DFT results

BLYP predicts that PtRuZrSc [F4̄3m] (+1% biaxial strain in the (001) plane) (remark: doubtful) has a strain energy per atom of 0.087 meV per atom. PBEsol+D3(BJ) predicts that GaAl2P2As [P3m1] (-1% uniaxial strain along [11-20]) has a strain energy per atom of 0.814 meV per atom and a uniaxial stress (+ tensile, − compressive) of -1.230 GPa. GFN1-xTB (tight binding) predicts that Sn₂GeSi [P4̄m2] (-1.5% biaxial strain in the (001) plane) has a strain energy per atom of 2.792 meV per atom and an avg. in-plane stress (+ = tension) of -1.068 GPa. DFT (PBEsol) gives AgTlSe [Pnma] (-0.8% biaxial strain in the (010) plane) a strain energy per atom of 0.485 meV per atom and an avg. in-plane stress (+ = tension) of -0.420 GPa. rVV10 predicts that GeBi2Te4 [R-3m] (-3.6% uniaxial strain along [1-100]) has a strain energy per atom of 7.170 meV per atom and a uniaxial stress (+ tensile, − compressive) of -1.854 GPa. MS1 predicts that Ruddlesden-Popper SnBa₂O₄ (+1.5% uniaxial strain along [100]) has a strain energy per atom of 1.500 meV per atom and a uniaxial stress (+ tensile, − compressive) of 2.253 GPa. SCAN+rVV10 predicts that wurtzite BeTe [P63mc] (+2.4% biaxial strain in the (0001) plane) has a strain energy per atom of 11.49 meV per atom and an avg. in-plane stress (+ = tension) of 3.275 GPa. MACE-MPA-0 (machine-learned potential) predicts that Hg₂Cd₃MgTe₆ [P3m1] (+3.6% uniaxial strain along [1-100]) has a strain energy per atom of 5.341 meV per atom and a uniaxial stress (+ tensile, − compressive) of 1.357 GPa. rVV10 gives Li₂H₆PtO₆ [P3̄] (-0.75% biaxial strain in the (0001) plane) a strain energy per atom of 0.310 meV per atom and an avg. in-plane stress (+ = tension) of -0.893 GPa. r2SCAN meta-GGA gives In₅As₄Sb [I4̄] (+3.6% shear strain between [001] and [110]) a strain energy per atom of 4.219 meV per atom and a shear stress of 1.276 GPa. OFR2 predicts that InKS [P2₁/m] (+3% biaxial strain in the (001) plane) has a strain energy per atom of 3.173 meV per atom and an avg. in-plane stress (+ = tension) of 0.720 GPa. r2SCAN meta-GGA gives K2BeGeTe4 [I-4] (+3% biaxial strain in the (001) plane) a strain energy per atom of 8.373 meV per atom and an avg. in-plane stress (+ = tension) of 1.285 GPa. DFT (PBEsol) gives Sn₂Cd₂P₃Sb [C2] (+4.5% biaxial strain in the (010) plane, other dimensions held) a strain energy per atom of 38.75 meV per atom and an avg. in-plane stress (+ = tension) of 4.626 GPa. MS0 predicts that Al₅As₂Sb₃ [I4̄m2] (+2% biaxial strain in the (001) plane) has a strain energy per atom of 6.575 meV per atom and an avg. in-plane stress (+ = tension) of 1.924 GPa. HSE06 hybrid DFT predicts that Pd₃NbMg₂ [P4/mmm] (+2% biaxial strain in the (100) plane, other dimensions held) (remark: doubtful) has a strain energy per atom of 10.35 meV per atom. rigid-ion Morse (force field) predicts that Sn₂ScLiO₆ [R3] (+1.2% uniaxial strain along [0001]) has a strain energy per atom of 1.078 meV per atom and a uniaxial stress (+ tensile, − compressive) of 2.509 GPa. SevenNet-0 (machine-learned potential) gives InRuBa₂O₆ [Fm3̄m] (+1.5% biaxial strain in the (111) plane, other dimensions held) (remark: not the ground state) a strain energy per atom of 5.991 meV per atom and an avg. in-plane stress (+ = tension) of 4.284 GPa. DFT (PBEsol) gives alpha′-InAg₃ (+0.5% uniaxial strain along [111]) (remark: doubtful: the k-mesh, or the interpolation on it, may be too coarse) a strain energy per atom of -0.010 meV per atom and a uniaxial stress (+ tensile, − compressive) of 0.187 GPa. PET-OMat-S (machine-learned potential) gives HfSr₂O₄ [Pbam] (-3% biaxial strain in the (001) plane) a strain energy per atom of 20.73 meV per atom and an avg. in-plane stress (+ = tension) of -7.558 GPa. DFT (PBEsol) predicts that TaN [I41md] (+0.8% biaxial strain in the (001) plane) has a strain energy per atom of 3.369 meV per atom and an avg. in-plane stress (+ = tension) of 6.786 GPa. CHGNet 0.3.0 (machine-learned potential) predicts that AlBN₂ [R3m] (+0.8% uniaxial strain along [0001]) has a strain energy per atom of 0.623 meV per atom and a uniaxial stress (+ tensile, − compressive) of 3.003 GPa. PET-OMAD-S (machine-learned potential) gives KInCl3 [R3] (+1% biaxial strain in the (0001) plane, other dimensions held) a strain energy per atom of 0.943 meV per atom and an avg. in-plane stress (+ = tension) of 0.473 GPa. MACE-MPA-0 (machine-learned potential) predicts that LiLa2AuO2Te2 [P-4m2] (+1.5% biaxial strain in the (001) plane) has a strain energy per atom of 3.128 meV per atom and an avg. in-plane stress (+ = tension) of 1.512 GPa. MACE-MPA-0 (machine-learned potential) predicts that ZnCdMgO₃ [P3m1] (+1.5% uniaxial strain along [1-100]) has a strain energy per atom of 0.896 meV per atom and a uniaxial stress (+ tensile, − compressive) of 1.418 GPa. DFT (PBEsol) gives Hg₆MgTe₇ [R3m] (+1.6% uniaxial strain along [0001], other dimensions held) a strain energy per atom of 1.787 meV per atom and a uniaxial stress (+ tensile, − compressive) of 1.038 GPa. DFT (PBEsol) gives GeSi₁₀C [P3m1] (-0.75% biaxial strain in the (11-20) plane) a strain energy per atom of 1.239 meV per atom and an avg. in-plane stress (+ = tension) of -1.529 GPa. BLYP predicts that TiAg₄Te₄ [I4̄2m] (-4.5% biaxial strain in the (110) plane) has a strain energy per atom of 22.40 meV per atom and an avg. in-plane stress (+ = tension) of -2.582 GPa. PET-MAD-S 1.6 (machine-learned potential) gives Al₃GaZn₂O₈ [R3̄m] (-1.2% biaxial strain in the (0001) plane) a strain energy per atom of 3.583 meV per atom and an avg. in-plane stress (+ = tension) of -5.040 GPa. SevenNet-0+D3(BJ) (machine-learned potential) predicts that MnTe [Cmc2₁] (+2.4% biaxial strain in the (100) plane) (remark: doubtful) has a strain energy per atom of 5.515 meV per atom and an avg. in-plane stress (+ = tension) of 1.178 GPa. r2SCAN meta-GGA gives ZnAl2O4 spinel [Fd-3m] (-3% biaxial strain in the (110) plane) a strain energy per atom of 23.18 meV per atom and an avg. in-plane stress (+ = tension) of -13.38 GPa. HSE06 hybrid DFT predicts that Mo₂Ti₃Si₂C₇ [R3m] (-2.25% biaxial strain in the (0001) plane) has a strain energy per atom of 15.85 meV per atom and an avg. in-plane stress (+ = tension) of -9.875 GPa. vdW-DF-cx gives Al₂BP₃ [P3m1] (-1% biaxial strain in the (0001) plane) a strain energy per atom of 2.205 meV per atom and an avg. in-plane stress (+ = tension) of -2.001 GPa.